Simulation summary

[DFT (PBEsol)] W2MoCrN4 (space group P-3m1), P substituting for N (next to 3 Cr and 3 W), 1 in 16 (remark: doubtful): DOS near EF (about ±0.4 eV) = 0.478 states/eV per atom, near-EF spin polarization = 4.12 %, cell spin magnetic moment = 0.695 μB, maximum local spin moment = 2.074 μB
[WC] TiTe₂, Sb_Ti in a sheet, doped with 25% antimony: DOS near EF (about ±0.4 eV) = 0.477 states/eV per atom
[DFT (PBE)] Hf5C2N3 (space group C2/m): DOS near EF (about ±0.4 eV) = 0.225 states/eV per atom
[DFT (PBEsol)] rhombohedral ordered Zr₀.₈Ti₀.₂N (space group R-3m), S_N (site 2 of 3), doped with 6.67% sulfur: DOS near EF (about ±0.4 eV) = 0.362 states/eV per atom
[DFT (PBE)] C54 TiSi2 (space group Fddd), As substituting for Si, under +1% of biaxial strain in the (001) plane, 1 in 24: DOS near EF (about ±0.4 eV) = 0.350 states/eV per atom
[DFT (PBE)] pyrite-type PtSb2 (space group Pa-3), neutral N interstitial, 24-atom cell: DOS near EF (about ±0.4 eV) = 0.279 states/eV per atom
[DFT (PBEsol)] orthorhombic Ta₂NbGe₆ (space group C222), As_Ge (next to 5 Ge, 3 Nb and 2 Ta), 1/24 substitution: DOS near EF (about ±0.4 eV) = 0.349 states/eV per atom
[DFT-LDA] hexagonal YFePt₄ (space group P-6m2): DOS near EF (about ±0.4 eV) = 0.996 states/eV per atom, near-EF spin polarization = -28.29 %, maximum local spin moment = 2.456 μB